rev-vdW-DF2//r2SCAN+rVV10 run on aluminum (110) surface, bare before adsorption, with 1.1 × 10¹⁴ Br atoms/cm² adsorbed, reaction HBr(g) → Br(surface) + 1/2 H2(g), surface area of 0.90 nm² per cell (remark: r2SCAN+rVV10 missed its lab check) finished: mean energy of reaction for building up this coverage from zero = -1.58 eV